Computed values

We ran r2SCANh on Mg2Cd4SeTe5 (P3m1) and found that its calculated band gap is 1.6 eV.
When CdZn5S4Se2 (P3m1) (+2.25% shear strain between [11-20] and [1-100]) is calculated with DFT (PBEsol), the calculated band gap is 0.7 eV.
We ran PBEsol+DMFT on magnesium orthotitanate (P-3m1) (applied [1-100]–[0001] shear of +3%) and found that its calculated band gap is 5.5 eV.
When Cs2LaBiS4 (P2/m) is calculated with DFT-LDA, the calculated band gap is 1.8 eV.
We ran HSE06 hybrid DFT on RbKSeS (P3m1) (with the lattice vectors of CsKSeS) and found that its calculated band gap is 2.0 eV.
We ran HSE12s on HfW5Ga2 (P-4m2) and found that its calculated band gap is 0.0 eV.
When Ni4CuAl3 (P4/mmm) is calculated with HSE06 hybrid DFT, the calculated band gap is 0.0 eV.
When MgAu2ZnSn (P3m1) (with the lattice vectors of MgAu2ZnAl) is calculated with DFT (PBEsol), the calculated band gap is 0.0 eV.